Calculated properties

LDA gives Co12Mo2NbTa (P-6m2) a net spin moment of 0.00 Bohr magnetons per atom.
PBE gives Zn2Ni5Fe3 (P4/mmm) a net spin moment of 1.02 Bohr magnetons per atom.
r2SCAN gives CsNiAsO4 (Pna21) a net spin moment of 0.29 Bohr magnetons per atom.
PBE+U gives GdSiNO2 (P6_3/mcm) a net spin moment of 1.34 Bohr magnetons per atom.
r2SCAN predicts that Ru8SiGe3 (P-6m2) has a net spin moment of 0.45 Bohr magnetons per atom.
PBEsol gives Co2LiO3 (C2/c) a net spin moment of 0.49 Bohr magnetons per atom.
HSE06 gives a 2D form of CrCl3 (+3% biaxial strain in its plane) a net spin moment of 0.75 Bohr magnetons per atom.
rev-vdW-DF2 gives W3VSe4Te4 (P3m1) a net spin moment of 0.07 Bohr magnetons per atom.
r2SCAN gives Co7Ni (Pmm2) (-0.75% biaxial strain in the (001) plane) a net spin moment of 1.62 Bohr magnetons per atom.
rSCAN predicts that a 2D form of FeCrBr6 (-0.8% biaxial strain in its plane) (remark: not the ground state) has a net spin moment of 1.00 Bohr magnetons per atom.
HSE06 predicts that CrBr2 (P-3m1) has a net spin moment of 1.33 Bohr magnetons per atom.
PBEsol gives Ca3VO4 (Pm-3m) a net spin moment of 0.00 Bohr magnetons per atom.